{"formula": "Si(110) surface with all other sites capped by H", "case": "band of the Si-Cl stretch of Cl bonded to Si (mixed with the motion of the slab's own bonds; one mode per cell) at the reacting site after the step BCl3(g) → BCl2* + Cl* (at two bonded surface atoms (bare Si and bare Si)), lateral cell size 1.3 nm²", "xc": "r2SCAN+rVV10", "remark": "the product may have lower forms", "ω_harm [1/cm]": 510, "ω_harm (D in place of H) [1/cm]": 511}
{"formula": "uncovered (110) face of tungsten", "case": "gain peak (mostly the C-H stretch of CH3 bonded to Si and W) in the infrared difference spectrum (after less before, reacting groups only, field normal to the surface, 20 cm-1 line width) of the step SiMe3(NMe2) → SiMe3* + NMe2*, lateral cell size 1.1 nm²", "xc": "r2SCAN+rVV10", "remark": "such values missed their lab check in r2SCAN+rVV10; the product may have lower forms", "ω_harm [1/cm]": 3024}
{"formula": "(101) surface of α-cristobalite SiO₂ with 4.9 Q³ silanols/nm²", "case": "band of the O-H stretch of weakly hydrogen-bonded OH bonded to Si (one mode per cell) at the reacting site before the step O-HfCl3* + H2 → O-HfHCl2* + HCl (earlier: HfCl4 binds at O-H and loses Cl as HCl), lateral cell size 1.6 nm²", "xc": "rev-vdW-DF2", "remark": "such values missed their lab check in r2SCAN+rVV10", "ω_harm [1/cm]": 3648}
{"formula": "zinc-blende aluminium arsenide", "case": "hydrogen interstitial complexed with a beryllium-for-aluminum substitution, charge 0, C3v symmetry, local vibrational mode: the 2nd highest of 5, 2-fold degenerate", "xc": "r²SCAN", "harmonic vibrational wavenumber [1/cm]": 540, "harmonic wavenumber for a supercell of 64 lattice sites with single-k-point sampling [1/cm]": 553, "ω_harm (defect H → D) [1/cm]": 536}
{"formula": "uncovered (0001) face of ruthenium", "case": "band of the rock of CH3 bonded to Si (the higher in wavenumber of 2 such; one mode per cell) at the reacting site after the step SiMe3* → SiMe2* + Me* (earlier: SiMe3(NMe2) dissociates at its bond to NMe2), lateral cell size 1.0 nm²", "xc": "r2SCAN+rVV10", "remark": "such values missed their lab check in r2SCAN+rVV10; the product may have lower forms", "ω_harm [1/cm]": 829, "ω_harm (D in place of H) [1/cm]": 677}
{"formula": "4H-SiC(0001), with one OH on each top Si atom", "case": "band of the Si-O stretch of OH bonded to Si (mixed with the bend of OH bonded to Si; motion of the slab's own bonds; 9 modes per cell) at the reacting site after the step O-H* + HfCl4 → O-HfCl3* + HCl, 1.0 nm² cell", "xc": "rev-vdW-DF2", "remark": "an idealized termination; the product may have lower forms", "intensity-weighted band centre (harmonic) [1/cm]": 858}
{"formula": "a-InGaZnO₄ terminated by OH at an areal density of 6.9 nm⁻²", "case": "band of the Ga-O stretch of OH bonded to Ga (2 modes per cell) at the reacting site after the step O-HfCl3* + H2O → O-HfCl2(OH)* + HCl (earlier: HfCl4 binds at O-H and loses Cl as HCl), lateral cell size 1.2 nm²", "xc": "r2SCAN+rVV10", "remark": "such values missed their lab check in r2SCAN+rVV10; one small patch, and a learned potential made the glass; other bonds also changed, which the equation doesn't show; the product may have lower forms", "intensity-weighted band centre (harmonic) [1/cm]": 644, "ω_harm (D in place of H) [1/cm]": 637}
{"formula": "uncovered (110) face of molybdenum", "case": "band of the C-O stretch of O bonded to C and two Mo (the highest in wavenumber of 3 such; one mode per cell) at the reacting site after the step Ru(dmbd)(CO)3 → Ru(dmbd)(CO)2* + CO* (dmbd = 2,3-dimethylbutadiene), lateral cell size 1.1 nm²", "xc": "GGA-PBEsol", "remark": "such values missed their lab check in r2SCAN+rVV10; the product may have lower forms", "ω_harm [1/cm]": 1323}
{"formula": "a-HfO₂ terminated by OH at an areal density of 6.7 nm⁻²", "case": "band of the Hf-Cl stretch of Cl bonded to Hf (one mode per cell) at the reacting site after the step O-H* + O-HfCl3* → (O)2HfCl2* + HCl (earlier: HfCl4 binds at O-H and loses Cl as HCl), lateral cell size 1.2 nm²", "xc": "GGA-PBEsol", "remark": "such values missed their lab check in r2SCAN+rVV10; one small patch, and a learned potential made the glass; the product may have lower forms; less sure, as it couples to atoms that were held", "ω_harm [1/cm]": 309}
{"formula": "cubic diamond (carbon)", "case": "interstitial carbon complexed with tin at a substitutional site, charge -1, Cs symmetry, local vibrational mode: the 3rd highest of 5 found about its light atoms, mostly of atoms other than the defect's C", "xc": "HSE06 at r2SCAN's lattice", "remark": "the defect has a further local mode, which wasn't calculated", "harmonic vibrational wavenumber [1/cm]": 1526}
{"formula": "hexagonal lanthanum sesquioxide", "sg": "P3̄m1", "case": "hydrogen interstitial complexed with a silicon-for-lanthanum substitution, charge +2, C1 but nearly Cs symmetry, local vibrational mode: the 2nd highest of 7", "xc": "r²SCAN", "remark": "its lab check passed, but had no case like this; may depend on the cell's size and k-points", "harmonic vibrational wavenumber [1/cm]": 880, "ω_harm (defect H → D) [1/cm]": 878, "harmonic LVM frequency ω with ³⁰Si instead of ²⁸Si as the defect Si atom [1/cm]": 867}
{"formula": "BN", "sg": "F-43m", "case": "vacancy of B next to interstitial H, charge -1, C1 but nearly C3v symmetry, local vibrational mode: the 2nd highest of 2, a bend or wag of H across its bond to N", "xc": "HSE06 at r2SCAN's lattice", "remark": "may lie within the host's longitudinal optical band", "harmonic vibrational wavenumber [1/cm]": 1394}
{"formula": "bare β-Si3N4(0001)", "case": "band of the symmetric N-C stretch of CH3 bonded to N (mixed with the rock of CH3 bonded to N; Si-N stretch of N bonded to two C and Si; one mode per cell) at the reacting site after the step SiMe3(NMe2) → SiMe3* + NMe2*, 1.5 nm² cell", "xc": "rev-vdW-DF2", "remark": "such values missed their lab check in r2SCAN+rVV10; the product may have lower forms", "ω_harm [1/cm]": 988}
{"formula": "wurtzite aluminium nitride", "case": "carbon-for-aluminum substitution, charge 0, Cs symmetry, local vibrational mode: the 3rd highest of 3, mostly of atoms other than the defect's C, in a phonon gap", "xc": "RPBE at r2SCAN's lattice", "remark": "its lab check passed, but had no case like this", "harmonic vibrational wavenumber [1/cm]": 586}
{"formula": "hydroxylated α-Al₂O₃(0001) slab bearing 15.3 bridging OH per square nanometer of surface", "case": "band of the antisymmetric deformation of CH3 bonded to Al (10 modes per cell) at the reacting site after the step O-SiMe3* + Al2Me6 → O-Al2Me5* + SiMe4 (earlier: SiMe3(NMe2) binds at O-H and loses NMe2 as HNMe2), lateral cell size 1.4 nm²", "xc": "rev-vdW-DF2", "remark": "such values missed their lab check in r2SCAN+rVV10; the product may have lower forms", "intensity-weighted band centre (harmonic) [1/cm]": 1415}
{"formula": "zinc-blende indium monophosphide", "sg": "F4̄3m", "case": "oxygen-for-phosphorus substitution complexed with a carbon-for-phosphorus substitution, charge 0, Cs symmetry, local vibrational mode: the 2nd highest of 6", "xc": "PBEsol at r2SCAN's lattice", "remark": "the structure may be metastable in r2SCAN", "harmonic wavenumber for a supercell of 64 lattice sites with single-k-point sampling [1/cm]": 509}